Computed values

HSE06 run on HfO2 (Pca21), fluorine-nitrogen pair (F_O–N_O), charge -1, spin 1/2, on the O site with 3 Hf at a mean 2.10 Å and the O site with 4 Hf at a mean 2.18 Å, about C1 symmetry, nucleus: Hf with 6 O at 2.07 to 2.42 Å and 1 F at 2.15 Å, with the most spin (remark: hardly checked against measurements for such a metal; this charge is never the stable one; the electron may be partly the host's own; the orbital term is left out, and may be large; the isotropic part lacks core polarization) finished: ¹⁷⁷Hf isotropic hyperfine parameter a_iso = -9.71 MHz, dipolar ¹⁷⁷Hf hyperfine coupling constant T (A∥ = a_iso + 2T) = 6.55 MHz